Computed values

[PBE+U] O6 Pb1 Sr1 Ti2 [Fm-3m] (remark: doubtful): hole mass (harmonic mean over directions) = 1.411 m_e
[DFT (PBE)] C2 Si1 Ti1 [P63mc]: hole mass (harmonic mean over directions) = 0.604 m_e
[RPBE] Li2MnF6 (lithium hexafluoromanganate(IV)) [P42/mnm]: hole mass (harmonic mean over directions) = 6.055 m_e, largest spin moment on one atom = 2.645 μB
[DFT (PBE)] Pb2MgMoO6 [Fm-3m]: hole mass (harmonic mean over directions) = 0.467 m_e, energy relative to the I4/m structure = 11.14 meV/atom
[DFT (PBEsol)] YSc2InN4 [R3m], -3.6% biaxial strain in the (0001) plane, other dimensions held: hole mass (harmonic mean over directions) = 0.395 m_e, energy relative to the unstrained cell = 52.89 meV/atom, mean in-plane stress, positive in tension = -20.41 GPa
[WC] Cd4 Pb1 Se5 [Imm2], under biaxial strain of +0.75% in the (010) plane: hole mass (harmonic mean over directions) = 1.719 m_e
[DFT (PBEsol)] Bi1 K1 O2 [R-3m]: hole mass (harmonic mean over directions) = 2.270 m_e
[DFT (r2SCAN)] Sn2NBr, sheet: hole mass (harmonic mean over directions) = 0.684 m_e
[DFT (PBEsol)] Pb6 Se1 Te5 [P2/m] (remark: doubtful): hole mass (harmonic mean over directions) = 0.097 m_e
[WC] ordered Hf0.5Zr0.5S2 [P2/m], under biaxial strain of -2% in the (100) plane: hole mass (harmonic mean over directions) = 0.600 m_e
[DFT-LDA] PbCl2-type barium fluoride: hole mass (harmonic mean over directions) = 2.304 m_e
[DFT (PBE)] ordered GeS0.5Se0.5, freestanding sheet, under an in-plane biaxial strain of +1.2%: hole mass (harmonic mean over directions) = 0.388 m_e, energy relative to the unstrained cell = 1.639 meV/atom, mean in-plane stress, positive in tension = 0.522 N/m